First-principles data

r²SCAN run on MgHf5N6 (C2/m) finished: DOS near EF (about ±0.4 eV) = 0.219 states/eV per atom
CAM-B3LYP run on CdHg6SeTe2S4 (Cm) finished: mixing energy relative to CdHg6SeTe6 and CdHg6SeS6 in the Imm2 structure = 17.68 meV/atom
HSE run on YMnFeGe2, slab model of the (100) surface, about 8 Å thick, with Re for the outermost Mn finished: DOS near EF (about ±0.2 eV) = 0.307 states/eV per atom, spin polarization near EF = 13.88 %, maximum atom-resolved spin moment = 3.466 μ_B
GGA-PBEsol run on zircon-type HfSiO4, substitutional Al impurity at the Si site, 25% Al (remark: doubtful: the moment doesn't fit the electron count, so bands are partly filled on this k-mesh) finished: calculated widest band gap in the vicinity of the Fermi level = 5.192 eV, calculated ε(lowest unoccupied) − ε(highest occupied) = 0.000 eV [experimental value: undoped HfSiO4 (amorphous): band gap = 6.0 eV]
HISS run on WRhNi6 (I4/mmm), (100) surface, 7.3 Å film finished: calculated energy gap = 0.00 eV
HISS run on Mo5Pt4 (I4/mmm), (110) surface, 17.7 Å film finished: calculated energy gap = 0.00 eV
HISS run on Li4SrAs2 (R-3m), (11-20) face, 6.6 Å film finished: calculated smallest valence-to-conduction band gap at the same k-point = 1.404 eV
EV93 run on NiCu (R-3m), (10-11) face, 8.5 Å film finished: calculated energy gap = 0.00 eV
GFN1-xTB (tight binding) run on W3S4Se2 (Amm2) finished: calculated energy gap = 1.36 eV
HSE run on La2Rh4InSn3 (P-4m2), neutral Rh self-interstitial, 30-atom cell, from the pure elements (remark: doubtful: it includes the strain energy of another functional's geometry) finished: defect formation enthalpy ΔHf = 0.24 eV
PBEsol+DMFT run on IrRh (Pmmn) finished: maximum long-time d-shell magnetic moment in the paramagnetic phase = 0.100 μ_B, largest unscreened (instantaneous) d-shell local moment = 1.292 μ_B, effective mass enhancement = 1.104
r²SCAN+D3(BJ) run on ordered PdGe0.5Si0.5 (P4mm), substitutional Ag impurity at the Pd site (10-fold site), 1 in 16 finished: energy of substitution = 1.96 eV
GGA-PBEsol run on MgRh6SiAs3 (P-6m2), substitutional Cd impurity at the Mg site, 16.7% Cd finished: DOS near EF (about ±0.4 eV) = 0.454 states/eV per atom
r²SCAN run on Ca5Ge3 (I4/mcm), neutral Ca vacancy (5-fold site), 32-atom cell, Ge-rich finished: defect formation enthalpy ΔHf = 1.53 eV
rev-vdW-DF2 run on Mg3Au2Zn2 (Cmmm), neutral H interstitial, 28-atom cell (remark: doubtful) finished: DOS near EF (about ±0.4 eV) = 0.245 states/eV per atom
r²SCAN+SOC run on ScHfAl4 (F-43m) finished: DOS near EF (about ±0.4 eV) = 0.365 states/eV per atom
r²SCAN run on BaCu4As2 (R-3m) finished: DOS near EF (about ±0.2 eV) = 0.228 states/eV per atom
r²SCAN run on YSc3In2N6 (C2) finished: cell length a = 5.671 angstrom, length of lattice vector b = 9.868 angstrom, lattice parameter c = 5.625 angstrom, angle between the a and c axes of the conventional cell = 109.6 °
HISS run on MgB2S4 (I4/m), (1 0 1) face, 12.3 Å film finished: conduction band minimum below the vacuum level = 3.33 eV
HSE run on KYTe4 (P4/nbm) finished: formation energy per atom = -1.10 eV atom⁻¹
rev-vdW-DF2 run on MgCd2Hg4Te7 (P1), substitutional Ag impurity at the Hg site (site 2 of 4), 1 in 8 (remark: doubtful: it includes the strain energy of another functional's geometry) finished: energy of substitution = 0.50 eV
r²SCAN run on TaWMoN3 (P3), substitutional Sb impurity at the Mo site, 1 in 6 finished: DOS near EF (about ±0.4 eV) = 0.524 states/eV per atom
rVV10 run on BiBr (P-1), Ge substituting for Bi (site 3 of 4), 1 in 16 (remark: doubtful) finished: net spin magnetisation per cell = 0.333 μ_B, maximum atom-resolved spin moment = 0.075 μ_B
MS-PBEl run on SrRuGa, slab model of the (101) surface, about 8 Å thick (on the ordered crystal's own axes), with Ge for the outermost Ga finished: DOS near EF (about ±0.2 eV) = 0.805 states/eV per atom
r²SCAN run on Co20Al3B6 (Fm-3m), Br substituting for B, 1 in 6 finished: energy of substitution = 4.76 eV
DFT-LDA run on InP, slab model of the (110) surface, about 10 Å thick, with N for the outermost P (remark: doubtful: the gap is so narrow that the bands may be crossed or inverted) finished: calculated energy gap = 0.11 eV
optPBE-vdW run on PdAuAgIn (I-4m2), (1 0 0) face, 8.3 Å film finished: work function = 4.64 eV
GGA-PBEsol run on AlP (P4_2/mnm), (0 0 1) face, 11.7 Å film finished: E_vac − E_VBM = 5.60 eV
r²SCAN run on ZrPd4Al3 (R-3m), substitutional Ta impurity at the Zr site, 1 in 4 finished: cell length a = 4.399 angstrom, lattice parameter c = 21.95 angstrom, mean dopant-site bond length (CN = 14) = 2.898 angstrom, change in cell volume per atom = -1.611 %
r²SCAN+rVV10 run on ZnGa2SnN4 (Pmm2), substitutional Pb impurity at the Sn site, 1 in 4 (remark: doubtful: it includes the strain energy of another functional's geometry) finished: energy of substitution = 1.97 eV
HSE run on YTaN2O (Pnma) finished: formation energy per atom = -2.05 eV atom⁻¹
r²SCAN+rVV10 run on Mg5In6Al (Immm) finished: average volume per atom = 22.2 Å³ per atom